DFT results

Formula & Space group & observed & Method & Formation energy [eV/atom] \\
\hline
chalcopyrite cadmium germanium phosphide & No. 122 & formation enthalpy -97.2 kJ/mol & DFT-HSE06 & -0.2 \\